[DFT-r2SCAN] NiPt4Au (P4/mmm) (remark: metallic, and in good metals electrons carry most of the heat): ratio of bulk modulus to shear modulus = 3.49, longitudinal wave velocity = 4.11 km/s, vt = 1.87 km/s, Debye sound velocity vD = 2.11 km/s, TD = 255 K, minimum lattice contribution to the thermal conductivity = 0.72 W/(m K)
[DFT-r2SCAN] Ca5V3O13 (P63/m): average Bader volume of Ca = 12.2 Å3, average Bader volume of V = 7.4 Å3, average Bader volume of O = 15.9 Å3
[r2SCAN+rVV10] C9H7FO4 (P-1): energy above the ground-state hull = 225 meV atom⁻¹, cohesive energy of the solid = 5.17 eV/atom, ρ = 1.66 g cm⁻³
[DFT-r2SCAN] Pd1 Zn5 (Cmmm): cell volume per atom = 14 Å^3/atom
[r2SCAN+rVV10] Fr2 H2 Pt1 (I4/mmm): m* of holes parallel to the (001) plane = 1.1 m₀
[r2SCAN+rVV10 shifted to the HSE06 gap] Tl3Pu2TiTe6 (C2/m): calculated onset–gap separation (E_onset − E_gap) = 0.48 eV, photon energy hν at the 10 per micron onset of direct absorption = 1.68 eV, coefficient of direct absorption for 589 nm light = 15 per μm, maximum theoretical PV efficiency for a 0.5-micrometer-thick absorber (direct absorption only) = 18.1 %
[DFT-r2SCAN] Cu2 F3 (Imm2): normalized volume derivative of the magnetic moment, (V/M)(dM/dV) = 0.14, bulk modulus under hydrostatic loading = 36.8 GPa
[DFT-r2SCAN] Ca1 Ir1 O6 Pd1 (P-31c): mean combined spin moment of each Ir atom and the polarization it induces = 3 μ_B
[DFT-r2SCAN] HfZrSnC (P63mc): K0 = 142 GPa
[r2SCAN with spin–orbit coupling] InAl2N3 (Cmc21): magnitude of the valence-band spin splitting = 1 meV, SOC-induced conduction-band spin splitting = 0.00 meV
[DFT-r2SCAN] F4 O2 Os1 Tl2 (C2/m): cell volume per atom = 16 Å^3/atom
[r2SCAN+rVV10] C8H4Br2O2 (C2/c): pressure coefficient of the band gap dE_g/dP = -157 meV/GPa, calculated derivative of the band gap with respect to ln V = 1.97 eV, calculated direct-gap volume deformation potential aV = -0.08 eV, bulk modulus under hydrostatic loading = 12.5 GPa